DFT results

Within r²SCAN, monoclinic bismuth zinc oxide Bi4ZnO9 (P2/c) is found to have an enthalpy of formation of -1.11 eV/atom.